Simulation summary

r2SCAN on HSE06 geometries predicts that a defect pair of germanium replacing aluminum and the nitrogen self-interstitial in w-aluminium nitride (charge +1, spin 1/2, about Cs symmetry, nucleus: N with 1 N at 1.34 Å, 1 Ge at 1.83 Å and 1 Al at 1.88 Å, part of the defect and with the most spin) has a quadrupole coupling eQVzz/h of ¹⁴N of -2.67 MHz and a net spin on the atom (in its Voronoi cell) of 0.555 electrons.

r2SCAN on HSE06 geometries predicts that vanadium replacing silicon in disilicon dinitride oxide (Cmc21) (charge -1, spin 1, about C1 symmetry, nucleus: N with 2 Si at 1.67 Å and 1 V at 1.95 Å, 1.95 Å from the atom with the most spin) (remark: the sign means little, as η is near 1) has a quadrupole coupling eQVzz/h of ¹⁴N of -1.16 MHz.

r2SCAN on HSE06 geometries predicts that a defect pair of gallium replacing magnesium and nitrogen replacing oxygen in rocksalt magnesia (charge +1, spin 1/2, about C2v symmetry, nucleus: N with 1 Ga at 1.99 Å and 5 Mg at 2.17 to 2.22 Å, part of the defect and with the most spin) has a quadrupole coupling eQVzz/h of ¹⁴N of 5.91 MHz and a net spin on the atom (in its Voronoi cell) of 0.759 electrons.

DD-PBE0 on HSE06 geometries predicts that C on Si's site next to Hf on Si's site in beta-Si3N4 (P63/m) (charge -1, spin 1/2, about Cs symmetry, nucleus: N with 1 C at 1.46 Å and 2 Si at 1.74 to 1.78 Å, 1.46 Å from the atom with the most spin, mean of 2 alike) (remark: the sign means little, as η is near 1) has a quadrupole coupling eQVzz/h of ¹⁴N of -3.35 MHz.

r2SCAN on HSE06 geometries gives an interstitial rhodium atom in wurtzite gallium(III) nitride (charge +1, spin 1, about C3v symmetry, nucleus: N with 4 Ga at 1.92 to 2.13 Å and 1 Rh at 2.22 Å, 2.22 Å from the atom with the most spin, mean of 3 alike) a quadrupole coupling eQVzz/h of ¹⁴N of 1.03 MHz and a net spin on the atom (in its Voronoi cell) of 0.064 electrons.

r2SCAN on HSE06 geometries predicts that a defect pair of carbon replacing boron and magnesium replacing boron in c-boron nitride (charge +1, spin 1/2, about Cs symmetry, nucleus: N with 4 B at 1.56 to 1.57 Å, 2.33 Å from the atom with the most spin, mean of 2 alike) has a quadrupole coupling eQVzz/h of ¹⁴N of 0.43 MHz and a net spin on the atom (in its Voronoi cell) of 0.060 electrons.